Simulation summary

Q: What does DFT (PBE) give for a Cs(Ba) center (site 1 of 2) in BaNbO3 (space group P6_3/mmc, No. 194) (1-in-6 replacement) (remark: doubtful: it includes the strain energy of another functional's geometry)?
A: The substitution energy is 1.97 eV.

Task: estimate the PBE+D3 result for a Ge(Ga) center in AlGaO3 (space group R3c, No. 161) (1-in-8 replacement) (remark: doubtful: it includes the strain energy of another functional's geometry).
Answer: substitution energy 2.54 eV

Task: estimate the optB88-vdW result for a Ta(Sn) center in ordered Sn0.5Ge0.5 (space group R-3m, No. 166) (1-in-14 replacement) (remark: doubtful: it includes the strain energy of another functional's geometry).
Answer: substitution energy 2.96 eV

Q: What does rSCAN give for a Hf(Ta) center in NbO5Ta (space group P2/m, No. 10) (1-in-4 replacement) (remark: doubtful: it includes the strain energy of another functional's geometry)?
A: The substitution energy is 0.39 eV.

Task: estimate the MACE-MPA-0 (machine-learned potential) result for a Ti(Bi) center in BiLi2NbO6 (space group R3, No. 146) (1-in-4 replacement).
Answer: substitution energy -6.32 eV

Task: estimate the PET-OMAD-S (machine-learned potential) result for Sc substituting for Ti in TiTaAl6 (space group P4/mmm) (under +1% of biaxial strain in the (001) plane, 1 in 4).
Answer: substitution energy 0.12 eV

Q: What does rev-vdW-DF2 give for Fe substituting for Mo in MoNbSe4 (space group P-6m2) (1 in 4)?
A: The substitution energy is 2.08 eV.

Q: What does MACE-MPA-0 (machine-learned potential) give for a P(Ge) center in CGeSi2 (space group P3m1, No. 156) (1-in-9 replacement) (remark: doubtful: it relaxed to a cell whose proportions differ from the given one's by over 8%)?
A: The substitution energy is -0.75 eV.